Simulation summary

Ag on Zn's site next to N on O's site in wurtzite ZnO (P63mc) (charge 0, spin 1, about C1 symmetry) was studied in PBEsol on HSE06 geometries (remark: the ground state is unsure), where its total spin-up minus spin-down population of the Ag atoms equals 0.43 electrons, its total spin-up minus spin-down population of the N atoms equals 0.77 electrons, its total spin-up minus spin-down population of the O atoms equals 0.59 electrons and its total spin-up minus spin-down population of the Zn atoms equals 0.21 electrons.